Q: What does r2SCAN+rVV10 give for pristine rutile GeO2(110) after adsorption of 3.7 HBr/nm² (1.07 nm² slab cell) (remark: from a provisional projection; sensitive to the slab's thickness)?
A: The bond-averaged Br-Ge ICOHP for added Br atoms with Ge coordination number 1 is -4.74 eV and the mean bromine–germanium bond order (ICOBI) for added bromine bound to 1 Ge is 0.68.

Task: estimate the LC-ωPBE-D3(BJ)/SMD//B3LYP-D4 with no outer waters result for the aqueous conversion of [CdBr(H2O)5]⁺ (distorted octahedral, singlet) to [CdBr(H2O)4]⁺ (trigonal bipyramidal, singlet) (liquid water as the balancing species) (remark: not checked against measurements).
Answer: standard Gibbs free energy change at 25 °C 0.3 kJ mol⁻¹